LAK on r2SCAN geometries gives an O atom (bonded to 1 In and 3 Zn at 1.91 to 2.11 Å) in a-InZnO (In:Zn = 1:3) (sample 4, generated by quenching, no defect introduced) (remark: such values missed their lab check; a learned potential made the glass) a ¹⁷O NMR quadrupolar coupling parameter C_Q of -1.15 MHz. r2SCAN+rVV10 predicts that a 5-atom Ni cluster on bare TiN(111), ending in Ti (lowest form found, unreacted with the surface) (remark: this method missed its lab check; the slab's magnetism may be an artefact) has a ΔE per atom relative to bulk metal of 0.04 eV, a cluster binding energy per atom with respect to atoms in vacuum (> 0 if bound) of 4.81 eV and an energy required to break up into separate 3- and 2-atom clusters on the surface of 0.62 eV. r2SCAN meta-GGA predicts that the ruthenium self-interstitial (Ruᵢ) in hexagonal Ru (space group P6₃/mmc) (Ru-Ru dumbbell interstitial at an Ru site, most stable configuration found) (remark: not checked against measurements) has a formation energy E_f of 8.15 eV. ωB97M-V//ωB97X-D3(BJ) predicts that gaseous Cr(OH)2Cl2 has a multiplicity of the most stable spin state of 3. RPBE predicts that a platinum-on-silicon substitution (Pt_{Si}) in orthorhombic TiSi (space group Pnma) (remark: not checked against measurements) has a formation energy above that of the most favorable Pt site, at the Ti-rich extreme where the formation energy of a native defect falls to zero of 0.00 eV, a formation energy above that of the most favorable Pt site, at the Si-rich extreme where the formation energy of a native defect falls to zero of 2.33 eV and a ΔEf relative to the most stable Pt site (midpoint chemical potentials) of 0.00 eV. HSE06 hybrid DFT predicts that the platinum interstitial (Ptᵢ) in diamond cubic Si (charge +1, spin 1/2, about C2h symmetry, nucleus: Si with 4 Si at 2.32 to 2.37 Å, 3.91 Å from the atom with the most spin, mean of 4 alike) (remark: probably depends on the cell's size; the isotropic part lacks core polarization) has a ²⁹Si HFC Axx (principal value of smallest magnitude) of 1.05 MHz, a ²⁹Si hyperfine parameter A2 (principal values ordered by magnitude) of 1.52 MHz and a largest-magnitude principal component of A(²⁹Si) of -7.39 MHz. r2SCAN meta-GGA predicts that ZnO in the P63mc structure containing 8.8×10²⁰ hydrogen impurities per cubic centimeter on 2.08% of the oxygen lattice positions (neutral dopants in a periodic supercell, lattice constants fixed at the undoped r2SCAN values, 3m site symmetry, without SOC) (remark: not checked against measurements; another form is close in energy, and other methods may prefer it) has a M_rms·V_cell for dopant scattering of electrons (q = 0.60 Å⁻¹, states 1.05 eV from Ec) of 160 eV Å³. r2SCAN meta-GGA gives Be on Al's site in ScAl7N8 (space group Cm) (an ordered alloy, on the 2a site with 4 N neighbours at a mean 1.91 Å) an unpaired electron count at charge +1 of 0.0, an unpaired electron count at charge 0 of 1 and an unpaired electron count at charge -1 of 0.0. r2SCAN+rVV10 with PBEsol's Born charges and ε∞ gives rutile-type TiO₂ with 2 substitutional Al on the Ti sublattice and 1 vacancy on the O sublattice per 8-formula-unit cell (most stable configuration found, (101)-oriented film, -2% in-plane biaxial strain, P1 symmetry, axes of the ideal rutile cell, monodomain at 0 K and fixed strain) (remark: this method missed its lab check; undoped rutile TiO2 comes out much too soft) an isotropic average of the static dielectric tensor of 41.1, a static relative permittivity along the film normal of 57.2, a static relative permittivity along the a axis of 32.3, a static dielectric constant along b of 31.4 and a c-axis static dielectric constant of 59.6. HSE06 hybrid DFT gives the carbon interstitial (Cᵢ) in monoclinic HfO₂ (space group P2₁/c) (charge +3, spin 1/2, about C1 symmetry, nucleus: O with 4 Hf at 2.10 to 2.29 Å, 2.44 Å from the atom with the most spin) (remark: this charge is never the stable one) a p-orbital spin population in the atom's PAW sphere of 0.030 electrons. r2SCAN+SOC predicts that Pt5Ga3 (space group Cmmm) (r2SCAN structure, axes c < a < b) (remark: the lattice has imaginary phonons at 295 K in one or more functionals) has a Fermi velocity averaged over the Fermi surface of 6.48 ×10⁵ m/s. transition-state theory on optB88-vdW//r2SCAN+rVV10 (no better than guessing on published processes) gives the initial uptake of HfCl4 after the inhibitor hexafluoroacetylacetone (enol) (100 Pa; a full layer wherever it stays) on clean tungsten (110) versus OH-terminated amorphous SiO₂ (4.1 OH/nm²) (at 10 Pa precursor) (remark: r2SCAN+rVV10 missed its lab check on sticking probabilities; first steps on ideal surfaces, not a film's selectivity; one patch of a glass that a learned potential made; the limits are for a further step that takes 1 s or no time; the slab has a lower form; this approach missed its lab check on selectivity; uptake on W(110) is rough) a lower bound on the base-10 logarithm of the uptake rate on W(110) relative to SiO₂ at 150 °C of -4.4, a lower bound on the base-10 logarithm of the uptake rate on W(110) relative to SiO₂ at 250 °C of -7.0, a lower bound on the base-10 logarithm of the uptake rate on W(110) relative to SiO₂ at 350 °C of -8.6, an upper limit of the log10 uptake-rate ratio W(110)/SiO₂ at 150 °C of 0.0, an upper limit of the log10 uptake-rate ratio W(110)/SiO₂ at 250 °C of 0.0 and an upper limit of the log10 uptake-rate ratio W(110)/SiO₂ at 350 °C of 0.1. CCSD(T)//PBE0-D3(BJ) gives the gas-phase reaction AlH2Ph → AlH + C6H6 (remark: not checked against measurements) a reaction enthalpy ΔHr at T = 298 K of 119.7 kJ/mol. r2SCAN+rVV10 predicts that a T-phase (P4mm) KNbO₃ (001) layer between two grounded Ag (001) contacts (17 cation planes thick, ending in KO, fcc Ag strained to fit the film, abrupt single-domain model) (remark: not checked against measurements; carriers spilled into the film in r2SCAN+rVV10, so barriers and fields reflect a pinned band edge, not the interface) has a thickness-direction zero-field polarization of the structure midway through the film of 20.8 μC cm⁻². DFT (PBEsol) predicts that HfO₂:(Y,Ta) in the polar Pca2₁ phase, on 3.12% and 3.12% of cation sites respectively (zero stress, one Hf₃₀YTaO₆₄ SQS supercell, coherent switching, oxygen moving across the cation planes, Pbcm pathway) (remark: the same calculation in r2SCAN+rVV10 missed its lab check; real films switch at far lower fields) has a forward-switching intrinsic Ec, from the steepest gradient of the energy–polarization path of 19.6 MV/cm and an intrinsic coercive field from max. dE/dP along the path, backward switching of 20.1 MV/cm. r2SCAN on HSE06 geometries predicts that O on N's site next to interstitial O in β-Si3N4 (space group P63/m) (charge 0, spin 1/2, on the N site with 3 Si at a mean 1.73 Å, about Cs symmetry, nucleus: Si with 1 O at 1.64 Å and 3 N at 1.71 to 1.73 Å, part of the defect, 1.64 Å from the atom with the most spin) (remark: the isotropic part lacks core polarization) has a ²⁹Si isotropic hyperfine coupling constant of 19.2 MHz and an axial component b of the ²⁹Si hyperfine tensor (A∥ = a + 2b) of -0.53 MHz. LAK on r2SCAN geometries gives a Zn atom (bonded to 5 O at 1.99 to 2.24 Å) in amorphous phase of In-Ga-Zn-O with 1:1:2 cation stoichiometry (sample 6, generated by quenching, no defect introduced) (remark: such values missed their lab check; a learned potential made the glass) a C_Q (e²qQ/h) of ⁶⁷Zn of -19.2 MHz. HSE06 on r2SCAN geometries gives an extra Co atom in amorphous SiOCN with 11% H (charge -1, Fermi level at mid-gap, mean over cells' lowest sites) (remark: not checked against measurements; the glass is a bond-switching model; this method may prefer other sites) a solution energy referenced to the isolated Co atom of -0.61 eV. RPBE on r2SCAN+rVV10 geometries gives single Pb atom on suspended single-layer 1H-MoS₂ with one V_S in the top face (remark: the same calculation in r2SCAN+rVV10 missed its lab check) a maximum binding energy over all sites, relative to the free atom (positive = bound) of 2.41 eV, an energy at the penetration transition state, referenced to the free atom of 5.32 eV, an energy at the most stable site relative to an adatom on the pristine sheet of -1.81 eV and an ETS for penetration vs. adatom on the pristine sheet of 5.91 eV. transition-state theory on rev-vdW-DF2//r2SCAN+rVV10 predicts that the reaction Ru(dmbd)(CO)3 → Ru(dmbd)(CO)2* + CO* (Ru(dmbd)(CO)3 = tricarbonyl(2,3-dimethylbutadiene)ruthenium) on clean Pt(111) (1.07 nm² supercell, gas pressure 10 Pa) (remark: this method missed its lab check on sticking probabilities; its electronic state is in doubt; the adsorbed molecule has a nearly broken bond) has a log10(r_net / s⁻¹) per site at 150 °C, competing reactions neglected of 4.2, a log10(r_net / s⁻¹) per site at 250 °C, competing reactions neglected of 4.1, a log10(r_net / s⁻¹) per site at 350 °C, competing reactions neglected of 4.1 and a log10(r_net / s⁻¹) per site at 450 °C, competing reactions neglected of 4.1. HSE06 on r2SCAN geometries gives a Ga atom (bonded to 5 O; 2.37 Å from the defect) at an O vacancy (charge +2; the missing O was bonded to 3 Ga; nearest metals Ga at 1.8 Å, Ga at 2.2 Å, Ga at 2.4 Å, Ga at 2.4 Å and Ga at 3.2 Å) in Ga₂O₃ in the amorphous phase (remark: such values missed their lab check; a learned potential made the glass; includes a lasting rearrangement of the glass) a NQCC C_Q for Ga-71 of 24.0 MHz. r2SCAN meta-GGA gives an interstitial H₂ molecule in amorphous In-Ga-Zn oxide (In:Ga:Zn = 5:1:3) (averaged over void-adjacent sites) (remark: a learned potential made the glass; not checked against measurements) a lowest single-hop barrier for H₂ dissociation into a metal-bound H and a hydroxyl in charge state 0 of 0.42 eV and a lowest Em (single H₂ hop, q = 0) of 1.23 eV. r2SCAN-D4/SMD//B3LYP-D4 predicts that the aqueous-phase peroxyacetic acid oxidation of the Si-H bond in a SiH(GeH₃)₂-H cluster representing SiGe (single-step oxidation in 1 M etchant, 3 extra water molecules treated explicitly) (remark: this method missed its lab check; the change with temperature is unreliable; B3LYP-D4 and ωB97M-V disagree, so the saddle may be misplaced) has a log10 of the reaction rate per bond in 1/s from the Eyring equation at 80 °C with 1 M etchant of 0.0. r2SCAN+rVV10 predicts that tetrakis(dimethylamido)hafnium adsorbed on a full inhibitor layer of iodoethane (bound by EtI → C2H5* + I*; 2.7 per nm²) on clean Cu(111) (1.48 nm² supercell) has a minimum interatomic distance between H of the adsorbed molecule and I of the inhibitor layer of 3.07 Å, an elevation of the precursor's Hf above the highest non-hydrogen atom of the undisturbed layer of 3.8 Å and a net molecular charge in the adsorbed state (Bader partitioning) of 0.00 e.